First-principles data

Compound, Space group, Case, Functional, Remark, Net spin on the atom (in its Voronoi cell) [electrons]
IGZO, "P2/m, #10", "Si-Zn pair (Si_Ga–Zn_Ga), Ga and Zn ordered in rows, charge +1, spin 1/2, about C1 symmetry, nucleus: Zn with 5 O at 1.95 to 2.17 Å, part of the defect, 2.15 Å from the atom with the most spin", PBEsol on HSE06 geometries, -, 0.008
silicon-I, -, "substitutional Ti atom (Ti_Si), charge -1, spin 1/2, about D2d symmetry, nucleus: Si with 4 Si at 2.35 to 2.36 Å, 7.71 Å from the atom with the most spin, mean of 4 alike", PBEsol on HSE06 geometries, sensitive to the k-mesh, 0.000
m-hafnium oxide, -, "Au interstitial (Au_i), charge +2, spin 1/2, about Ci symmetry, nucleus: Hf with 7 O at 2.02 to 2.26 Å and 1 Au at 2.61 Å, 2.61 Å from the atom with the most spin, mean of 2 alike", DD-PBE0 on HSE06 geometries, this charge is never the stable one, -0.008
beta-silicon nitride, -, "P-P pair (P_Si–P_Si), charge -1, spin 1/2, about C1 symmetry, nucleus: Si with 4 N at 1.73 to 1.76 Å, 2.99 Å from the atom with the most spin", r2SCAN on HSE06 geometries, this charge is never the stable one, 0.008
4H-silicon carbide, -, "P-vacancy pair (P_C–V_C), 4H polytype, charge +2, spin 1/2, on the quasi-cubic site of C and the quasi-cubic site of C, about C1 symmetry, nucleus: Si with 3 C at 1.84 to 1.88 Å, 3.23 Å from the atom with the most spin", PBEsol on HSE06 geometries, -, 0.156
zinc-blende SiGe, "F-43m, #216", "Fe interstitial (Fe_i), an ordered alloy, charge 0, spin 1, about Td symmetry, nucleus: Ge with 4 Si at 2.39 to 2.42 Å and 1 Fe at 2.80 Å, 2.8 Å from the atom with the most spin, mean of 6 alike", PBEsol on HSE06 geometries, -, -0.012
α-Al2O3, R-3c, "F on O's site next to a vacancy of O, charge 0, spin 1/2, about C1 symmetry, nucleus: F with 3 Al at 1.77 to 2.07 Å, part of the defect, 2.53 Å from the atom with the most spin", PBEsol on HSE06 geometries, -, 0.087
low quartz (silica), -, "Cu on the Si site (Cu_Si), charge -1, spin 1, about C2 symmetry, nucleus: Si with 4 O at 1.59 to 1.63 Å, 3.11 Å from the atom with the most spin, mean of 2 alike", PBEsol on HSE06 geometries, -, 0.010